We ran rev-vdW-DF2 on RuCp adsorbed on Ru(0001) precovered with 3.9 CN per nm² (1.02 nm² cell) and found that its shortest bond from adsorbate Ru to surface Ru is 2.52 Å, its longest Ru-C bond length within the adsorbate is 2.25 Å and its longest C-C bond length within the adsorbate is 1.44 Å.